Computed values

With PBEsol+U, we obtain for the zinc diarsenide (001) surface (No. 96) (19.3 Å slab) a VBM depth below vacuum of 4.74 eV.
With HSEsol, we obtain for neutral antisite selenium on the tin sublattice (Se$_{\mathrm{Sn}}$) in a sheet of hafnium tin selenide (Hf$_2$SnSe$_6$) (36-atom simulation cell) a VBM depth below vacuum of 6.56 eV.
With hybrid DFT (HSE06), we obtain for the (110) surface of SiSn (P4322) (8.5 Å film, hydrogen-capped) a VBM depth below vacuum of 4.95 eV.
With DFT-PBEsol, we obtain for the rubidium hydrogen sulfide (11$\bar{2}$0) surface (No. 160) (10.3 Å slab) (remark: doubtful: this method may have relaxed the cell to another structure than the given one) a VBM depth below vacuum of 4.63 eV.
Calculations on the GaAlAsSb (11$\bar{2}$0) surface (No. 160) (8.4 Å slab) with hybrid DFT (HSE06) yield a VBM depth below vacuum of 5.29 eV.
Calculations on a sheet of GST124 (No. 160) (2 layers thick) with DFT (r2SCAN) (remark: doubtful) yield a VBM depth below vacuum of 5.19 eV.
Calculations on the (100) surface of Zn4O3S (I-42m) (9.6 Å film) with BLYP yield a VBM depth below vacuum of 4.04 eV.
Calculations on a sheet of Zr$_3$S$_2$Se$_4$ (No. 12) (2 layers thick) with r2SCAN+D3(BJ) yield a VBM depth below vacuum of 6.08 eV.
Calculations on neutral antisite germanium on the iodine sublattice (Ge$_{\mathrm{I}}$) (next to 1 Ge and 2 Sr) in a sheet of SrGe$_2$I$_6$ (27-atom simulation cell) with GAM yield a VBM depth below vacuum of 5.09 eV.
Calculations on a sheet of molybdenum ditelluride (No. 187) (1-layer slab) with r2SCAN+rVV10 yield a VBM depth below vacuum of 5.07 eV. Experiment gives MoTe2 (P63/mmc) an ionisation energy of 4.9 eV ((0001) face, photoemission).
Calculations on the RuSbAs (010) surface (No. 14) (6.4 Å slab) with hybrid DFT (HSE06) yield a VBM depth below vacuum of 5.25 eV.
With DFT (r2SCAN), we obtain for a (111) film of rubidium zirconium bromide (Rb$_2$ZrBr$_6$) (thickness t ≈ 12 Å (ordered-cell indices), Cs substitution at the outermost Rb sites) a VBM depth below vacuum of 6.42 eV.